First-principles data

HSE06 (relaxed in HSE06) + transition-state theory with r2SCAN prefactors run on a-In-Ga-Zn-O (In:Ga:Zn = 3:1:1) containing an H_i defect, averaged across sites (remark: a learned potential made the glass; not checked against measurements; only 6 of 32 sites gave a value; a larger cell would probably lower r2SCAN's barrier at most sites) finished: base-10 logarithm of the transition-state-theory rate (per second) for metal-bound H to hydroxyl conversion over the lowest barrier, q = -1, 100 °C = 4.0, base-10 logarithm of the transition-state-theory rate (per second) for metal-bound H to hydroxyl conversion over the lowest barrier, q = -1, 250 °C = 6.6, base-10 logarithm of the transition-state-theory rate (per second) for metal-bound H to hydroxyl conversion over the lowest barrier, q = -1, 400 °C = 8.1